DFT results

When Zr2CN [P3m1] is calculated with RPBE, the density of states within about 0.4 eV of the Fermi level is 0.252 states/eV per atom.
When PdNiGe2 [P21/c] (+1.5% biaxial strain in the (001) plane) is calculated with PBEsol, the density of states within about 0.4 eV of the Fermi level is 0.352 states/eV per atom.
When hexagonal close-packed Ni (spin-polarized, FM) is calculated with PBEsol, the density of states within about 0.4 eV of the Fermi level is 1.658 states/eV per atom, the spin polarisation near the Fermi level is -70.11 % and the largest spin moment on one atom is 0.643 μB. When Ni (fcc, Fm-3m) is measured, the ordered moment is 0.6 μB (for Ni, 0 K, neutron diffraction).
We ran PBE+D2 on Heusler MnNi2Sb [Fm-3m, no. 225] and found that its density of states within about 0.4 eV of the Fermi level is 0.539 states/eV per atom, its spin polarisation near the Fermi level is -10.39 % and its largest spin moment on one atom is 3.371 μB.
We ran r²SCAN on Sn6C5Ge [P3m1, no. 156] and found that its density of states within about 0.4 eV of the Fermi level is 0.116 states/eV per atom.
We ran LDA on W3ReS4Se4 [P3m1] (at 4 GPa) and found that its density of states within about 0.4 eV of the Fermi level is 0.228 states/eV per atom.
When BaSr2Nb3O9 [P4/mmm, no. 123] (-2.25% (001) biaxial strain, out-of-plane dimension fixed) is calculated with PBEsol (remark: doubtful), the density of states within about 0.4 eV of the Fermi level is 0.220 states/eV per atom and the energy relative to the unstrained cell is 21.14 meV/atom.
We ran r2SCAN+rVV10 on Hf2ZrSnTe8 [P2/m, no. 10] and found that its density of states within about 0.4 eV of the Fermi level is 0.284 states/eV per atom.
We ran LDA on Li2FeNi3O8 [R-3m] and found that its density of states within about 0.4 eV of the Fermi level is 0.480 states/eV per atom, its spin polarisation near the Fermi level is -52.31 % and its largest spin moment on one atom is 1.122 μB.
When Ti3VO8 [Cmmm, no. 65] ((100) biaxial strain, ε = -1.2%) is calculated with PBEsol (remark: doubtful: the average over energy may be far from the value at the Fermi level itself, and can even change the other way), the density of states within about 0.4 eV of the Fermi level is 0.289 states/eV per atom and the spin polarisation near the Fermi level is 81.86 %.
We ran r²SCAN on SnSi11 [C222, no. 21] (using the GeSi11 cell parameters) and found that its density of states within about 0.4 eV of the Fermi level is 0.330 states/eV per atom.
When MnZn3 [P4/mmm, no. 123] ((001) biaxial strain, ε = +0.8%) is calculated with PBE, the density of states within about 0.4 eV of the Fermi level is 0.412 states/eV per atom and the largest spin moment on one atom is 2.735 μB. As measured, unstrained MnZn3 (α) has an ordered moment of 2.5 μB (for Mn, neutron diffraction).
We ran PBEsol on TaNbN2 [P3m1, no. 156] and found that its density of states within about 0.4 eV of the Fermi level is 0.191 states/eV per atom.
When MgAl3B8 [Pmmm, no. 47] ((001) biaxial strain, ε = +3.6%) is calculated with PBE, the density of states within about 0.4 eV of the Fermi level is 0.127 states/eV per atom, the energy relative to the unstrained cell is 29.97 meV/atom and the mean in-plane stress, positive in tension is 14.12 GPa.
When Li4Cu4PAs3 [Amm2, no. 38] is calculated with PBEsol, the density of states within about 0.4 eV of the Fermi level is 0.328 states/eV per atom.
We ran PBE on AlB2Sb3 [P3m1] and found that its density of states within about 0.4 eV of the Fermi level is 0.345 states/eV per atom.
We ran r2SCAN+rVV10 on Ta3PbS6 [P63/mcm, no. 193] and found that its density of states within about 0.4 eV of the Fermi level is 0.251 states/eV per atom.
We ran r²SCAN on VMoN2 [P-3m1, no. 164] (P-3m1 site ordering, fraction of unlike pairs = 12%) and found that its density of states within about 0.4 eV of the Fermi level is 0.363 states/eV per atom.
When La3BiAl2O9 [P4/mmm, no. 123] is calculated with PBEsol (remark: doubtful), the density of states within about 0.4 eV of the Fermi level is 0.253 states/eV per atom.
When HgMn3Te4 [P-3m1, no. 164] (spin-unpolarized) is calculated with LDA, the density of states within about 0.4 eV of the Fermi level is 1.141 states/eV per atom.
We ran PBE on HfMoCo2Si2 [Pmn21, no. 31] (using the TiMoCo2Si2 cell parameters) and found that its density of states within about 0.4 eV of the Fermi level is 0.580 states/eV per atom.
We ran PBEsol on Ba2Ni5Ge4 [C2/m, no. 12] ((010) biaxial strain, ε = -0.8%) and found that its density of states within about 0.4 eV of the Fermi level is 0.588 states/eV per atom, its energy relative to the unstrained cell is 1.179 meV/atom and its mean in-plane stress, positive in tension is -1.296 GPa.
We ran PBE on LiNbP3O10H [C2, no. 5] (using the LiVP3O10H cell parameters) (remark: doubtful) and found that its density of states within about 0.4 eV of the Fermi level is 0.442 states/eV per atom.
We ran PBE+D3(BJ) on TiReS3Se [P3m1] (remark: doubtful) and found that its density of states within about 0.4 eV of the Fermi level is 0.541 states/eV per atom and its spin polarisation near the Fermi level is 14.90 %.
We ran rSCAN on ScB12 [Fm-3m, no. 225] and found that its density of states within about 0.4 eV of the Fermi level is 0.076 states/eV per atom.
When HfW2TiO8 [Cmmm, no. 65] (uniaxial strain ε = +1% along [001]) is calculated with WC, the density of states within about 0.4 eV of the Fermi level is 0.401 states/eV per atom.
We ran PBEsol on Pb6O [P-31c] and found that its density of states within about 0.4 eV of the Fermi level is 0.454 states/eV per atom.
When IrPd2Ni5Si8 [Pm, no. 6] (uniaxial strain ε = +0.75% along [100]) is calculated with PBE, the density of states within about 0.4 eV of the Fermi level is 0.308 states/eV per atom, the energy relative to the unstrained cell is 0.355 meV/atom and the uniaxial stress, positive in tension is 1.070 GPa.
We ran PBE on Ta3Nb4WC4 [P3m1, no. 156] and found that its density of states within about 0.4 eV of the Fermi level is 0.392 states/eV per atom.
When WMo3N2 [Pmm2] is calculated with r²SCAN, the density of states within about 0.4 eV of the Fermi level is 0.598 states/eV per atom.
When KLiMn3S6 [C2, no. 5] (under 12 GPa) is calculated with AM05, the density of states within about 0.4 eV of the Fermi level is 0.522 states/eV per atom, the spin polarisation near the Fermi level is 5.15 % and the largest spin moment on one atom is 1.389 μB.
We ran r²SCAN on Ti4Si3Ge [Fmmm, no. 69] and found that its density of states within about 0.4 eV of the Fermi level is 0.564 states/eV per atom.